| Crystal | Case | Theory | Remark | ²⁹Si A-tensor principal component of least magnitude [MHz] | Median-magnitude eigenvalue of A(²⁹Si) [MHz] | Silicon-29 hyperfine interaction along the principal axis of strongest coupling [MHz] |
|---|---|---|---|---|---|---|
| elemental silicon | complex of interstitial F and As at a substitutional site, charge +1, spin 1/2, about Cs symmetry, nucleus: Si with 1 F at 1.84 Å, 2 Si at 2.32 Å and 1 As at 2.40 Å, with the most spin | hybrid DFT (HSE06) | this charge is never the stable one; probably depends on the cell's size; the isotropic part lacks core polarization | -138 | -138 | -213 |